Calculations on the (110) face of NaPdH (I4/mmm) with r2SCAN yield a surface energy of 0.40 J/m2.
Calculations on the (311) surface of rock-salt ScC (Fm-3m) with r²SCAN+rVV10 yield a surface energy of 0.96 J/m2.
With r2SCAN, we obtain for the (211) surface of ErHS (P4/nmm) (another cut) a surface energy of 1.26 J/m2.
With r²SCAN+rVV10, we obtain for the (0001) face of InGeSbO₆ (P312) a surface energy of 1.55 J/m2.
Calculations on the (10-11) face of AlB2-type scandium diboride with PBE yield a surface energy of 2.34 J/m2.
With r²SCAN+rVV10, we obtain for the (001) face of Hf₇Rh₈Hg₃Cd₂ (P4/mmm) a surface energy of 0.57 J/m2.
With r²SCAN+rVV10, we obtain for the (100) face of BaNiPb₃ (I4mm) (without spin polarization) a surface energy of 0.71 J/m2.
With r²SCAN+D4, we obtain for the (102) face of CuKrI (P4/nmm) a surface energy of 0.11 J/m2.